First-principles data

Formula; Functional; Remark; Refractive index at 633 nm
a-ITO (In:Sn = 68:32); r2SCAN with HSE06's shift; a learned potential made the glass; 2.131
amorphous zinc gallium aluminum oxide (Ga/(Zn+Ga+Al) = 0.2, Al/(Zn+Ga+Al) = 0.08); r2SCAN with HSE06's shift; a learned potential made the glass; 1.966